trigonal Se [P3221], -0.8% biaxial strain in the (0001) plane by PBE+D3(BJ) -> lattice parameter a 4.025 angstrom, lattice parameter c 5.155 angstrom, density 5.439 g/cc, mean nearest-neighbor separation 2.447 angstrom, shortest Se–neighbor distance in the first coordination shell 2.447 angstrom, maximum distance from Se to its first-shell neighbors 2.447 angstrom [measured: unstrained Se (P3121): a = 4.364 Å (300 K); unstrained Se (hexagonal (metallic), P3121): density 4.79 g/cm³]